Relaxed structures from a DFT study of interstitial Li at the Ga core of the perfect 60° dislocation in GaAs (F-43m)

They can include metastable forms and reference structures, such as a clean host or a free molecule. Learned potentials proposed many of the starting structures, and made any amorphous part.

The defect in the dipole's cell (As288Ga288Li, net moment 1 μB), relaxed in r2SCAN:
577
Lattice="18.9511 -19.7375 -0.8986 22.6495 19.7375 0.508 0 0 16.0337" pbc="T T T"
As 24.779 -0.439 -0.231
As 23.006 -3.713 0.013
Ga 18.333 -2.88 0
Ga 25.307 -2.868 0.02
Ga 23.174 -6.174 0.143
As 16.098 -3.755 0.087
As 20.647 -16.858 0.21
Ga 23.027 -16.024 0.207
As 23.189 -13.557 0.237
As 25.606 -10.273 0.232
Ga 20.924 -9.454 0.223
As 20.869 -6.994 0.164
As 27.958 -6.915 0.209
Ga 16.266 -6.194 0.224
As 30.349 -3.423 0.19
Ga 16.127 -16.034 0.268
As 16.276 -13.582 0.327
Ga 25.553 -12.764 0.253
Ga 18.579 -12.74 0.266
As 18.621 -10.286 0.267
Ga 27.952 -9.437 0.273
Ga 30.298 -5.979 0.278
Ga 14.068 -9.478 0.388
As 14.011 -7.057 0.392
Ga 11.644 -3.019 0.418
As 11.137 -0.644 0.387
As 11.784 -10.283 0.514
Ga 32.918 -2.738 0.478
Ga 9.473 -6.369 0.624
As 7.16 -7.046 0.729
As 9.47 -3.987 0.746
As 33.642 -0.355 0.683
As 40.435 -0.436 0.66
Ga 35.997 0.428 0.67
As 36.473 2.861 0.839
Ga 5.171 -2.855 0.878
Ga 1.205 0.444 1.047
Ga 32.114 3.988 1.026
Ga 34.44 7.051 0.964
As 5.711 -0.439 1.074
Ga 8.136 0.33 1.069
As 8.822 2.744 1.139
As 32.127 6.375 1.064
As 29.84 3.252 1.224
Ga 29.81 10.284 1.171
Ga 11.356 3.449 1.267
As 11.313 6.002 1.252
Ga 13.649 6.921 1.329
Ga 27.546 7.1 1.272
As 13.656 9.445 1.277
As 27.513 9.515 1.275
Ga 25.329 13.593 1.345
Ga 30.295 0.89 1.437
Ga 25.445 3.74 1.419
As 18.403 6.15 1.412
As 25.307 6.188 1.366
Ga 20.709 6.981 1.411
As 20.668 9.442 1.381
Ga 16.002 10.266 1.35
Ga 22.972 10.281 1.358
As 23.026 12.738 1.383
As 16.066 12.753 1.354
Ga 18.426 13.553 1.395
As 25.503 16.044 1.421
As 14.443 -0.545 1.545
As 16.249 2.834 1.466
As 23.207 2.862 1.517
Ga 18.552 3.684 1.498
As 18.629 16.018 1.457
Ga 21.003 16.865 1.465
Ga 16.672 0.385 1.67
Ga 23.608 0.422 1.744
As 21.354 -0.441 1.756
As 28.256 -0.329 1.773
As 19.515 -3.718 2.026
Ga 21.789 -2.882 1.987
As 26.6 -3.649 2.061
Ga 14.93 -2.93 2.073
Ga 28.934 -2.728 2.101
Ga 19.538 -16.021 2.222
Ga 22.038 -12.733 2.241
As 22.091 -10.268 2.229
Ga 24.421 -9.452 2.225
As 17.417 -7.016 2.229
As 24.386 -6.976 2.161
Ga 19.694 -6.173 2.16
Ga 26.71 -6.128 2.186
As 17.204 -16.883 2.259
As 19.709 -13.563 2.263
Ga 15.172 -12.736 2.344
As 29.116 -10.317 2.295
Ga 17.479 -9.463 2.277
As 31.474 -6.885 2.307
As 15.195 -10.3 2.376
Ga 12.869 -6.265 2.414
As 12.748 -3.852 2.401
Ga 10.636 -9.519 2.543
Ga 33.853 -6.124 2.451
As 34.016 -3.643 2.503
As 10.612 -7.121 2.601
Ga 36.453 -2.864 2.565
Ga 32.455 0.701 2.58
As 36.995 -0.438 2.688
Ga 39.368 0.42 2.681
Ga 6.073 -6.206 2.759
Ga 8.461 -3.095 2.793
As 6.159 -3.775 2.857
Ga 35.43 3.774 2.852
As 35.53 6.2 2.94
As 2.274 -0.414 3.046
As 33.145 3.041 2.966
As 9.05 -0.728 3.096
Ga 4.653 0.437 3.076
As 5.205 2.865 3.107
Ga 7.653 3.62 3.138
Ga 30.987 7.12 3.098
As 7.758 6.113 3.163
Ga 10.137 6.89 3.235
As 30.962 9.522 3.153
As 12.666 2.705 3.31
Ga 28.726 3.949 3.253
As 28.697 6.351 3.268
Ga 12.484 10.32 3.259
Ga 26.387 10.317 3.296
As 26.422 12.75 3.336
Ga 13.145 0.233 3.428
As 26.578 2.927 3.447
Ga 14.986 3.635 3.427
As 14.877 6.122 3.358
As 21.879 6.16 3.422
Ga 17.205 6.963 3.403
Ga 24.157 7.006 3.374
As 17.179 9.44 3.364
As 24.11 9.457 3.357
Ga 19.508 10.261 3.385
As 19.572 12.727 3.398
Ga 21.901 13.563 3.397
Ga 24.435 16.891 3.442
As 19.763 2.857 3.528
Ga 22.037 3.704 3.504
As 22.1 16.022 3.459
As 17.893 -0.447 3.724
Ga 20.151 0.409 3.718
Ga 27.051 0.516 3.718
As 24.827 -0.421 3.786
As 23.013 -3.706 4.021
Ga 18.332 -2.881 4.008
Ga 25.315 -2.859 4.019
Ga 23.177 -6.169 4.149
As 16.097 -3.756 4.096
As 20.646 -16.857 4.218
Ga 23.026 -16.024 4.215
As 23.188 -13.557 4.245
As 25.605 -10.274 4.239
Ga 20.924 -9.452 4.231
As 20.872 -6.992 4.172
As 27.954 -6.918 4.212
Ga 16.265 -6.196 4.233
As 30.326 -3.427 4.179
Ga 16.11 -16.038 4.27
As 16.27 -13.584 4.334
Ga 25.552 -12.765 4.261
Ga 18.574 -12.742 4.273
As 18.62 -10.286 4.276
Ga 27.95 -9.437 4.278
Ga 30.292 -5.981 4.274
Ga 14.066 -9.483 4.395
As 14.009 -7.061 4.4
Ga 11.644 -3.019 4.427
As 11.139 -0.644 4.396
As 11.782 -10.292 4.521
Ga 32.858 -2.715 4.481
Ga 9.473 -6.369 4.633
As 33.411 -0.279 4.627
As 7.161 -7.048 4.739
As 40.439 -0.439 4.672
Ga 35.854 0.448 4.658
As 9.47 -3.987 4.755
As 36.445 2.864 4.835
Ga 5.172 -2.856 4.887
Ga 32.136 3.957 5.004
Ga 34.439 7.039 4.967
As 5.712 -0.44 5.082
Ga 8.137 0.33 5.078
Ga 1.206 0.444 5.057
As 8.822 2.743 5.148
As 32.128 6.348 5.07
As 29.892 3.132 5.201
Ga 29.812 10.283 5.181
Ga 11.356 3.449 5.275
As 11.313 6.002 5.26
Ga 13.649 6.922 5.337
Ga 27.549 7.1 5.286
As 13.655 9.445 5.283
As 27.515 9.514 5.29
Ga 25.434 3.748 5.443
As 18.404 6.149 5.421
As 25.307 6.193 5.38
Ga 20.71 6.98 5.422
As 20.668 9.441 5.39
Ga 16 10.269 5.357
Ga 22.973 10.279 5.368
As 23.027 12.736 5.392
As 16.063 12.757 5.358
Ga 18.424 13.555 5.404
Ga 25.331 13.59 5.358
As 25.504 16.042 5.431
As 16.251 2.833 5.476
As 23.202 2.862 5.53
Ga 18.554 3.684 5.508
As 18.622 16.018 5.462
Ga 20.998 16.862 5.473
As 14.444 -0.545 5.555
Ga 16.672 0.384 5.681
Ga 23.614 0.423 5.743
As 21.359 -0.441 5.763
As 28.262 -0.356 5.779
As 19.516 -3.717 6.034
Ga 21.79 -2.881 5.994
As 26.599 -3.654 6.067
Ga 14.93 -2.931 6.082
Ga 28.942 -2.766 6.114
Ga 30.246 0.913 6.071
Ga 19.531 -16.022 6.227
Ga 22.036 -12.734 6.249
As 22.09 -10.268 6.237
Ga 24.42 -9.452 6.233
As 17.418 -7.015 6.237
As 24.385 -6.976 6.169
Ga 19.696 -6.172 6.168
Ga 26.711 -6.134 6.191
As 17.191 -16.883 6.261
As 19.705 -13.564 6.27
As 29.116 -10.317 6.301
Ga 17.48 -9.461 6.285
As 31.472 -6.883 6.308
Ga 15.176 -12.731 6.353
As 15.196 -10.297 6.384
Ga 12.868 -6.267 6.422
Ga 33.849 -6.116 6.45
As 12.748 -3.855 6.41
Ga 10.637 -9.524 6.55
As 34.007 -3.628 6.488
As 10.612 -7.126 6.609
Ga 36.444 -2.858 6.565
As 36.941 -0.424 6.654
Ga 39.337 0.423 6.667
Ga 32.555 0.726 6.74
Ga 6.073 -6.209 6.768
Ga 8.461 -3.096 6.802
As 6.159 -3.777 6.866
Ga 35.454 3.786 6.863
As 33.165 3.078 6.986
As 35.534 6.209 6.951
As 9.049 -0.729 7.104
As 2.278 -0.413 7.053
Ga 4.655 0.438 7.084
As 5.206 2.866 7.115
Ga 7.654 3.621 7.146
Ga 30.995 7.108 7.102
Ga 28.76 3.913 7.223
As 7.759 6.113 7.17
Ga 10.137 6.89 7.242
As 30.963 9.511 7.16
As 12.665 2.704 7.318
As 28.712 6.318 7.266
Ga 12.484 10.322 7.264
Ga 26.391 10.308 7.312
As 26.424 12.743 7.348
Ga 13.143 0.232 7.436
Ga 14.985 3.634 7.435
As 14.875 6.122 7.365
As 21.88 6.158 7.433
Ga 17.204 6.962 7.41
Ga 24.159 7.007 7.387
As 17.178 9.439 7.369
As 24.11 9.456 7.368
Ga 19.507 10.26 7.392
As 19.572 12.726 7.404
Ga 21.901 13.562 7.404
Ga 24.435 16.893 7.448
As 19.764 2.856 7.54
As 26.596 2.92 7.452
Ga 22.038 3.702 7.52
As 22.101 16.021 7.465
As 17.899 -0.446 7.733
Ga 20.16 0.41 7.729
Ga 27.031 0.503 7.728
As 24.816 -0.432 7.794
As 23.011 -3.708 8.029
Ga 18.333 -2.881 8.017
Ga 25.315 -2.868 8.026
As 16.098 -3.756 8.104
As 20.643 -16.857 8.222
Ga 23.025 -16.024 8.221
As 25.605 -10.274 8.247
Ga 20.925 -9.452 8.24
As 20.872 -6.992 8.181
As 27.954 -6.919 8.22
Ga 16.265 -6.196 8.241
Ga 23.178 -6.171 8.157
As 30.332 -3.436 8.194
Ga 16.119 -16.035 8.281
As 16.271 -13.581 8.343
As 23.188 -13.557 8.252
Ga 25.552 -12.765 8.268
Ga 18.576 -12.74 8.282
As 18.621 -10.285 8.284
Ga 27.95 -9.44 8.286
Ga 30.294 -5.992 8.28
Ga 14.066 -9.482 8.404
As 14.01 -7.06 8.409
Ga 11.643 -3.022 8.435
As 11.138 -0.647 8.405
As 11.783 -10.291 8.532
Ga 32.869 -2.745 8.489
Ga 9.472 -6.374 8.641
As 7.16 -7.055 8.747
As 40.424 -0.434 8.66
As 33.507 -0.324 8.698
Ga 35.92 0.449 8.685
As 9.469 -3.991 8.764
Ga 5.172 -2.855 8.894
As 36.455 2.87 8.851
Ga 32.145 3.969 9.029
Ga 34.442 7.042 8.979
As 5.715 -0.439 9.089
Ga 8.139 0.331 9.086
Ga 1.199 0.446 9.056
As 32.129 6.357 9.087
As 8.823 2.744 9.156
As 29.901 3.141 9.229
Ga 29.813 10.273 9.189
Ga 11.356 3.45 9.283
As 11.313 6.002 9.268
Ga 13.648 6.922 9.345
Ga 27.568 7.058 9.299
As 13.655 9.446 9.29
As 27.523 9.483 9.297
As 18.401 6.149 9.428
As 25.313 6.186 9.389
Ga 20.707 6.98 9.429
As 20.666 9.441 9.397
Ga 16.001 10.267 9.361
Ga 22.97 10.28 9.376
As 23.027 12.737 9.399
As 16.064 12.756 9.355
Ga 18.425 13.555 9.407
Ga 25.328 13.596 9.362
As 25.504 16.046 9.436
As 16.248 2.833 9.483
As 23.217 2.86 9.54
Ga 18.55 3.683 9.516
Ga 25.454 3.742 9.458
As 18.625 16.021 9.457
Ga 20.999 16.865 9.475
As 14.441 -0.547 9.562
Ga 16.669 0.384 9.687
As 21.369 -0.439 9.776
As 28.272 -0.352 9.795
Ga 23.628 0.422 9.765
As 19.518 -3.717 10.043
Ga 21.792 -2.88 10.005
Ga 30.269 0.92 10.047
As 26.593 -3.656 10.079
Ga 14.929 -2.932 10.09
Ga 28.931 -2.771 10.114
Ga 19.539 -16.019 10.236
As 22.092 -10.267 10.246
Ga 24.422 -9.452 10.241
As 17.418 -7.015 10.246
As 24.387 -6.976 10.178
Ga 19.696 -6.171 10.177
Ga 26.714 -6.136 10.199
As 17.202 -16.88 10.271
As 19.709 -13.562 10.278
Ga 22.039 -12.732 10.257
As 29.116 -10.318 10.31
Ga 17.48 -9.461 10.294
As 31.478 -6.886 10.315
Ga 15.176 -12.732 10.364
As 15.196 -10.298 10.394
Ga 12.867 -6.269 10.431
As 12.747 -3.856 10.418
Ga 33.861 -6.14 10.457
As 34.033 -3.658 10.483
Ga 10.635 -9.527 10.561
As 10.611 -7.128 10.618
Ga 36.469 -2.87 10.573
As 36.988 -0.438 10.67
Ga 39.372 0.425 10.68
Ga 32.614 0.743 10.737
Ga 6.072 -6.207 10.773
Ga 8.46 -3.096 10.809
As 6.158 -3.776 10.873
Ga 35.456 3.787 10.878
As 33.159 3.091 11.018
As 35.533 6.208 10.964
As 9.049 -0.728 11.113
As 2.276 -0.412 11.053
Ga 4.654 0.438 11.088
As 5.206 2.866 11.121
Ga 30.993 7.105 11.123
Ga 7.653 3.621 11.154
As 7.758 6.113 11.178
As 30.962 9.508 11.172
As 12.665 2.704 11.326
Ga 28.792 3.858 11.321
As 28.724 6.28 11.29
Ga 10.137 6.889 11.251
Ga 12.485 10.315 11.275
Ga 26.387 10.316 11.302
As 26.421 12.75 11.347
Ga 13.144 0.233 11.444
Ga 14.984 3.635 11.443
As 14.875 6.122 11.373
As 21.878 6.159 11.438
Ga 17.203 6.963 11.417
Ga 24.157 7.004 11.394
As 17.178 9.44 11.375
As 24.109 9.455 11.372
Ga 19.507 10.26 11.399
As 19.572 12.726 11.409
Ga 21.901 13.564 11.41
As 19.763 2.857 11.544
As 26.602 2.911 11.474
Ga 22.037 3.703 11.523
As 22.101 16.022 11.468
Ga 24.435 16.894 11.454
As 17.892 -0.448 11.737
Ga 20.15 0.409 11.731
As 24.844 -0.428 11.815
Ga 27.073 0.503 11.783
As 23.013 -3.707 12.039
Ga 18.331 -2.882 12.024
Ga 25.317 -2.865 12.044
As 16.096 -3.757 12.112
As 20.65 -16.856 12.232
Ga 23.029 -16.023 12.23
Ga 20.926 -9.451 12.248
As 20.873 -6.991 12.189
As 27.954 -6.915 12.233
Ga 16.263 -6.198 12.25
Ga 23.179 -6.17 12.167
As 30.331 -3.423 12.212
Ga 16.131 -16.031 12.292
As 23.19 -13.556 12.261
Ga 25.554 -12.764 12.277
Ga 18.58 -12.739 12.291
As 18.622 -10.284 12.293
As 25.606 -10.272 12.257
Ga 27.954 -9.44 12.297
Ga 30.305 -6.023 12.299
As 16.276 -13.578 12.353
Ga 14.063 -9.487 12.414
As 14.008 -7.064 12.417
Ga 11.644 -3.02 12.443
As 11.137 -0.645 12.413
As 11.779 -10.299 12.541
Ga 32.952 -2.799 12.502
Li 30.786 -0.665 12.486
Ga 9.473 -6.37 12.649
As 33.547 -0.355 12.694
As 40.451 -0.439 12.67
Ga 35.99 0.46 12.695
As 7.159 -7.047 12.753
As 9.47 -3.987 12.772
Ga 5.17 -2.855 12.902
As 36.463 2.882 12.865
Ga 34.431 7.03 12.995
As 5.709 -0.439 13.097
Ga 8.135 0.33 13.094
Ga 1.215 0.446 13.064
Ga 32.096 3.939 13.074
As 32.119 6.335 13.102
As 8.821 2.744 13.164
Ga 29.81 10.283 13.195
As 29.908 2.996 13.322
Ga 11.355 3.449 13.292
As 11.313 6.001 13.277
Ga 27.547 7.098 13.278
As 13.655 9.444 13.301
As 27.513 9.513 13.288
As 18.402 6.151 13.436
As 25.309 6.183 13.392
Ga 13.648 6.92 13.354
Ga 20.708 6.981 13.437
As 20.667 9.443 13.405
Ga 16.003 10.262 13.372
Ga 22.971 10.281 13.382
As 16.069 12.749 13.369
As 23.026 12.739 13.406
Ga 18.429 13.549 13.416
Ga 25.329 13.593 13.369
As 25.502 16.045 13.445
As 16.249 2.834 13.491
As 23.206 2.862 13.543
Ga 18.552 3.685 13.522
Ga 25.447 3.734 13.474
As 18.635 16.013 13.469
Ga 21.009 16.863 13.484
As 14.443 -0.545 13.57
Ga 16.671 0.385 13.695
As 21.351 -0.443 13.773
As 28.334 -0.343 13.848
Ga 23.603 0.422 13.758
Ga 21.789 -2.882 14.012
As 19.515 -3.718 14.05
As 26.591 -3.66 14.092
Ga 14.93 -2.93 14.098
Ga 19.543 -16.02 14.245
As 24.385 -6.978 14.188
Ga 19.695 -6.172 14.185
Ga 26.711 -6.137 14.218
Ga 28.928 -2.776 14.176
As 17.208 -16.88 14.281
As 19.71 -13.562 14.288
Ga 22.04 -12.733 14.266
As 22.091 -10.268 14.255
As 29.116 -10.317 14.321
Ga 17.48 -9.461 14.302
Ga 24.421 -9.453 14.251
As 17.417 -7.015 14.254
As 31.478 -6.885 14.341
Ga 15.178 -12.731 14.373
As 15.196 -10.297 14.402
Ga 12.869 -6.265 14.439
As 12.749 -3.853 14.426
Ga 33.864 -6.144 14.471
As 34.047 -3.665 14.526
Ga 10.637 -9.519 14.567
As 10.613 -7.121 14.625
Ga 36.481 -2.872 14.582
As 37.023 -0.445 14.681
Ga 39.391 0.423 14.682
Ga 30.23 0.927 14.727
Ga 6.072 -6.206 14.783
Ga 8.46 -3.095 14.818
Ga 32.677 0.687 14.775
As 6.157 -3.774 14.881
Ga 35.459 3.785 14.902
As 33.17 3.071 15.027
As 35.537 6.208 14.975
As 9.048 -0.728 15.121
As 2.275 -0.412 15.069
Ga 4.653 0.438 15.101
As 5.206 2.866 15.132
Ga 30.982 7.124 15.121
Ga 7.653 3.621 15.163
Ga 28.751 3.978 15.238
As 7.759 6.113 15.188
As 30.962 9.525 15.176
As 12.665 2.705 15.335
As 28.688 6.37 15.273
Ga 10.137 6.889 15.26
Ga 12.485 10.315 15.285
Ga 26.388 10.314 15.314
As 14.876 6.122 15.382
As 21.88 6.159 15.446
Ga 17.204 6.963 15.427
Ga 24.159 7.008 15.397
As 17.179 9.44 15.388
As 24.109 9.457 15.38
Ga 19.508 10.261 15.409
As 19.572 12.727 15.422
As 26.421 12.748 15.358
Ga 21.901 13.564 15.421
Ga 13.144 0.233 15.452
As 26.611 2.903 15.47
Ga 14.986 3.635 15.452
Ga 22.035 3.702 15.531
As 22.1 16.023 15.483
Ga 24.435 16.893 15.465
As 19.761 2.857 15.553
As 17.895 -0.446 15.747
Ga 20.155 0.41 15.741
Ga 27.003 0.459 15.777
